1. Sr2BiMgO6 (P21/c): HSE06 theoretical Eg 0.22 eV
2. Zr-Zn compound Zr7Zn (P4/mmm, tetragonal): r²SCAN C_abs/V of a small sphere in water (400–700 nm) 15 μm²/μm³, C_abs/V of a small sphere in water (700–1350 nm) 3.5 μm²/μm³